Computed values

HSE06 gives interstitial H adjacent to N incorporated on the O sublattice in MgO (charge -1, spin 1/2, about Cs symmetry, nucleus: Mg with 1 H at 1.88 Å and 6 O at 2.08 to 2.19 Å, 1.88 Å from the atom with the most spin, mean of 2 alike) (remark: this charge is never the stable one; the isotropic part lacks core polarization) a ²⁵Mg Fermi contact term a<sub>iso</sub> of 2.56 MHz and an anisotropic ²⁵Mg hyperfine coupling constant b (A∥ = a + 2b) of -0.68 MHz.